WS2, 6 layers, stacked AbA BcB AbA CaC BcB CaC, site letters run upward through the stack, cations lowercase and anions uppercase by r²SCAN+rVV10 (remark: not checked against measurements) → mean electrostatic potential at layer 5's atoms minus layer 4's (from the bottom) 54.5 mV, electron transfer upward from layer 4 to layer 5 -1.71 ×10¹² cm⁻², mean electrostatic potential at layer 6's atoms minus layer 5's (from the bottom) -60.4 mV, electron transfer upward from layer 5 to layer 6 1.72 ×10¹² cm⁻²